Simulation summary

1. reaction Si3H8* → SiH3SiH2* + SiH3* on Ni/Si-terminated NiSi(111) precovered with 8.6 CO per nm², surface cell area 1.16 nm²: harmonic transition-state theory on r2SCAN+rVV10//rev-vdW-DF2 (remark: the same calculation in rev-vdW-DF2 missed its lab check on clean surfaces' barriers; the surface itself rearranges; the layer rearranges into a higher form than its reference, and a lower one may exist; the barrier may be too high, as the path starts above the reactants' lowest state) log10 of the reverse reaction rate per site in s⁻¹ at unit coverages and 300 °C -15.6
2. reaction MoCp2Cl2* → MoCp2Cl* + Cl* on Mo(110): harmonic transition-state theory on optB88-vdW//rev-vdW-DF2 (remark: the same calculation in rev-vdW-DF2 missed its lab check on barriers; an adsorbate's ring lies on the surface, and has nearly left its metal; it probably has a faster way to split; further bonds break past the saddle) log10 of the reverse reaction rate per site in s⁻¹ at unit coverages and 300 °C -16.6